First-principles data

Formula & Space group & System & Functional & Remark & Specific surface energy [J m⁻²] & expt. \\
\hline
corundum-type Ga$_{2}$O$_{3}$ & - & (0001) surface, 4.5 Å film & r2SCAN+rVV10 & doubtful: it includes the strain energy of another functional's geometry & 1.6 & - \\
D019 Co$_{3}$Mo & P6$_{3}$/mmc, No. 194 & (10-10) surface, 4.4 Å film & EAM (force field) & - & 1.9 & - \\
fcc Al & - & (110) surface, 8.5 Å film & PET-OMat-S (machine-learned potential) & - & 0.9 & Al (Fm-3m): mean surface energy = 1.14 J/m² (in ultra high vacuum or helium) \\
TiTaAlC & P-3m1 & (11-20) surface, 6.2 Å film & PBE & - & 2.6 & - \\
orthorhombic Ge$_{2}$Mo & Pnma, No. 62 & (100) surface, 9.5 Å film & PBE & - & 1.7 & - \\
orthorhombic Ge$_{2}$N$_{2}$O & Cmc2$_{1}$, No. 36 & (010) surface, 8.7 Å film & PBEsol & - & 1.6 & - \\
CrPAs & C2/m & (100) surface, 10.9 Å film & SevenNet-0 (machine-learned potential) & - & 1.1 & - \\
TaMoN2 & P3m1 & (11-20) surface, 9.2 Å film & PET-OMAD-S (machine-learned potential) & - & 1.3 & - \\